Simulation summary

DFT (LDA) predicts that Al_Mo (site 1 of 3) in Mo3NbS8 (space group Pmm2) (1 in 6) (remark: doubtful: it includes the strain energy of another functional's geometry) has a substitutional energy of 3.33 eV. SevenNet-0 (machine-learned potential) gives B_C in PdNa2C2 (space group P-3m1) (1 in 12) a substitutional energy of 0.93 eV. DFT-PBE gives Se_Cl in Mg2PCl (space group R3m) (under +1.2% of biaxial strain in the (0001) plane (on the ordered crystal's own axes), 1 in 7) a substitutional energy of 0.47 eV. DFT-PBEsol gives Ga_In in In4CdZnO8 (space group I-4m2) (1 in 8) (remark: doubtful) a substitutional energy of -0.64 eV.